Formula, Space group, System, Functional, Result
alpha-Al2O3, R-3c, "Fe on Al's site, charge -2, spin 3/2, about C3 symmetry, nucleus: Al with 6 O at 1.83 to 1.99 Å, 3.38 Å from the atom with the most spin, mean of 3 alike", HSE06, e²qQ/h of ²⁷Al -7.23 MHz; EFG asymmetry parameter η 0.17; Voronoi atomic spin population ρ 0.001 electrons
AlN (aluminum nitride), -, "point defect N_i, charge +1, spin 1, about Cs symmetry, nucleus: Al with 4 N at 1.86 to 1.90 Å, 4.43 Å from the atom with the most spin, mean of 2 alike", PBEsol on HSE06 geometries, e²qQ/h of ²⁷Al -2.55 MHz; Voronoi atomic spin population ρ 0.004 electrons